DFT results

Formula & Space group & Case & Method & Remark & Result \\
\hline
aqueous cleavage of the B-O bond of [B(OH)F2-OSiH3]⁻ (a cluster model of borosilicate glass) by HF with H3O⁺ & - & 3 additional explicit waters, 1 M preassociated etchant, dissociative mechanism & LC-ωPBE-D3(BJ)/SMD//B3LYP-D4 & this method missed its lab check & Gibbs energy barrier at 25 °C (largest rise from the reactants or any minimum reached first) 60.2 kJ/mol; log10 of the Eyring rate per bond in s⁻¹ (25 °C, 1 mol/L of preassociated etchant) 2.3 \\
adsorbate-free Mo(110) & - & band of the in-plane vibration of H bonded to three Mo (mixed with the up-and-down vibration of H bonded to three Mo; the 3rd highest in wavenumber of 3 such; one mode per cell) at the reacting site after the step SiH2* → SiH* + H* (earlier: SiH4 dissociates at its bond to H, then the fragment gives H to the face), cell area 1.1 nm² & rev-vdW-DF2 & such values missed their lab check in r2SCAN+rVV10; the product may have lower forms & harmonic wavenumber 780 cm-1 \\
cubic Y2O3 & Ia-3 & Fe on Y's site, on the Y site with 6 O neighbours at a mean 2.28 Å, net spin 5 μB at charge 0 and 4 μB at charge -1 & HISS & this method missed its lab check & transition level above valence band (0/-1) 3.58 eV; transition level below conduction band (0/-1) 2.84 eV \\
initially clean α-Al$_2$O$_3$(1$\bar{1}$02) surface after adsorption of 8.2 HF molecules per nm² & - & removal of one surface atom as H2O(g), 1.22 nm² surface cell & rev-vdW-DF2//r²SCAN+rVV10 & not checked against measurements; an upper bound & removal energy (at the easiest site found, with any ligands taken from the surface) 2.60 eV \\